First-principles data

## rhombohedral Co2Cu3 (space group R-3m)
DFT-PBEsol results
magnetic moment per atom: 0.6 μB/atom

## monoclinic BaAg2IrF8 (space group P2/m), ε_biax = +4.5% in the (100) plane
SOGGA results
magnetic moment per atom: 0.1 μB/atom

## hexagonal MnTe (space group P63/mmc), ε_biax = +1% in the (0001) plane
DFT (r2SCAN) results
magnetic moment per atom: 0.0 μB/atom

## rhombohedral Sc2Fe3Ir (space group R-3m), two-up, one-down spin sequence
DFT (r2SCAN) results
magnetic moment per atom: 0.4 μB/atom